First-principles data

Crystal & Space group & System & Functional & Remark & Average electron effective mass [m_0] \\
\hline
PbBrCl & Cmmm & on the lattice of CaBrCl & rev-vdW-DF2 & doubtful & 0.27 \\